Computed values

We ran GGA-PBEsol on Mn2RuZnC [P4/mmm] (remark: not the ground state) and found that its spin polarization near the Fermi level is -31.77 %, its Hill-averaged shear modulus G<sub>H</sub> is 96.06 GPa, its VRH-averaged elastic modulus E is 250.2 GPa, its elastic stiffness c11 is 367.0 GPa, its elastic stiffness c12 is 129.1 GPa and its elastic stiffness c13 is 97.93 GPa.